Computed values

Compound  Symmetry  System  Method  Remark  Result
NaAuO2  Cmcm  +3% uniaxial strain along [010], other dimensions held  AM05  -  electron effective mass m* 0.76 m0
tetragonal Ti2Ni2In  P4/mbm, tetragonal  -  LAK  doubtful: it includes the strain energy of another functional's geometry  formation enthalpy -0.33 eV per atom
A15 V3Au  Pm-3n  +1.5% biaxial strain in the (111) plane, other dimensions held  optB88-vdW  -  DOS near E_F (about ±0.2 eV) 1.820 states/eV per atom
monoclinic BaSrCuAsO  Cm, monoclinic  -  r2SCAN+D4  -  mean atomic volume 22.7 Å3/atom